DFT results

beta-Si3N4, C-on-N substitution, charge -1, on the N site with 3 Si at 1.73 to 1.74 Å, atom: N with 3 Si at 1.71 to 1.75 Å, 2.8 Å from the defect
functional: r2SCAN ΔSCF
remark: such values missed their lab check
N 1s XPS chemical shift vs. the equivalent site in the defect-free crystal: -0.78 eV
N 1s core-level binding energy shift relative to the average over N sites in the perfect crystal: -1.08 eV
initial-state contribution to the N 1s core-level shift relative to the same site in the perfect crystal: -0.74 eV
ΔEB(N 1s) due to final-state effects (vs. the same site in the pristine host): -0.04 eV